Computed values

Task: estimate the PBEsol result for LiLa2TaO6 (P21/c) (at 3 GPa).
Answer: calculated smallest direct gap 3.958 eV

Q: What does rMS-RPBEl give for monoclinic RuZr5N5 (ruthenium zirconium nitride) (C2/m, monoclinic) (+1.5% uniaxial strain along [100])?
A: The calculated band gap is 0.00 eV.

Q: What does LDA (VWN) give for Ni6CuAgAl4 (I4/mmm)?
A: The density of states within about 0.4 eV of the Fermi level is 0.478 states/eV per atom.

Q: What does r²SCAN give for Mg2Cd2SSe3 (P3m1)?
A: The hole mass (harmonic mean over directions) is 0.470 m_e, the shear modulus (Hill average) is 16.58 GPa, the Young's modulus (Hill average) is 45.05 GPa, the elastic constant C11 is 76.66 GPa and the elastic constant C12 is 44.66 GPa.